AlCu2RhTi2 [I4/mmm]; MACE-MPA-0 (machine-learned potential); elastic Debye temperature: 365.6 K
Mo4NiW [P-1]; GGA-PBEsol; elastic Debye temperature: 380.1 K
Hf5N6Y [C2/m]; GGA-PBEsol; elastic Debye temperature: 530.9 K
AgFe5NiPt3 [Pmm2]; EAM (force field); elastic Debye temperature: 266.0 K